Computed values

GaAlO3 (R32)
functional: PBEsol
lattice constant a: 4.894 Å
lattice constant c: 13.23 Å

Ni2SeTe (P4mm)
functional: PBE+D3(BJ)
lattice constant a: 3.624 Å
lattice constant c: 5.498 Å
density: 7.451 g/cm³
mean distance to the nearest neighbour: 2.397 Å
mean spacing of the layers: 5.498 Å

FeSi-type RuSi (P213)
functional: r2SCAN
lattice constant a: 4.710 Å
measured: a = 4.7 Å (cubic, T^4)

InGa5As6 (Pmm2)
functional: PBEsol
lattice constant a: 4.067 Å
lattice constant b: 12.23 Å
lattice constant c: 5.744 Å

InGa2AlAs4 (R3m)
functional: PBE
lattice constant a: 4.142 Å
lattice constant c: 40.67 Å

TiSiC2 (P3m1), substitutional Ta on the Ti site (site 1 of 3), 1 out of 9
functional: PBEsol
lattice constant a: 3.188 Å
lattice constant c: 15.88 Å
mean distance from the doped site to its 4 nearest neighbours: 2.023 Å
change in volume per atom: 0.525 %

Li2MnN2 (P-3m1), C substituting for N, 6.25% C
functional: r2SCAN
lattice constant a: 3.013 Å
lattice constant c: 5.297 Å
mean distance from the doped site to its 6 nearest neighbours: 2.009 Å
change in volume per atom: 0.777 %

Fe5Co3 (Im-3m), Ni substituting for Co, 1 in 12
functional: PBEsol
lattice constant a: 5.605 Å
mean distance from the doped site to its 8 nearest neighbours: 2.441 Å
change in volume per atom: 0.108 %

Sr2Hf7O16 (R-3)
functional: PBE
lattice constant a: 6.403 Å
lattice constant c: 26.77 Å

WMoSe2Te2 (P-6m2), substitutional Sb on the Te site, x_Sb = 12.5%
functional: rev-vdW-DF2
lattice constant a: 3.389 Å
lattice constant c: 13.67 Å
mean distance from the doped site to its 3 nearest neighbours: 2.796 Å
change in volume per atom: -0.828 %

cubic cadmium selenide (F-43m)
functional: PBEsol
lattice constant a: 6.090 Å
density: 5.628 g/cm³
mean distance to the nearest neighbour: 2.637 Å
mean distance from Se to its 4 nearest neighbours: 2.637 Å
measured: a = 6.084 Å (sphalerite), density = 5.74 g/cm³ (zincblende, 300 K)

In4Te2SeS (P3m1), substitutional Bi on the Te site (site 1 of 2), (0001) biaxial strain ε∥ = -1% (ordered-cell indexing), 1 of 8 sublattice sites
functional: PBE+D3(BJ)
lattice constant a: 4.097 Å
lattice constant c: 17.08 Å
mean distance from the doped site to its 3 nearest neighbours: 2.933 Å
change in volume per atom: 0.543 %

Sn2Si3Ge5 (Cm)
functional: PBE
lattice constant a: 7.152 Å
lattice constant b: 4.129 Å
lattice constant c: 17.09 Å

HfTi2N3 (P-3m1)
functional: PBE
lattice constant a: 3.093 Å
lattice constant c: 7.490 Å

NbV3O8 (Pmm2)
functional: PBEsol
lattice constant a: 3.854 Å
lattice constant b: 5.994 Å
lattice constant c: 8.593 Å

In3AlPAs3 (R3m), substitutional Mg on the In site (next to 3 As and 1 P), x_Mg = 8.33%
functional: LDA
lattice constant a: 4.142 Å
lattice constant c: 41.00 Å
mean distance from the doped site to its 4 nearest neighbours: 2.522 Å
change in volume per atom: -0.484 %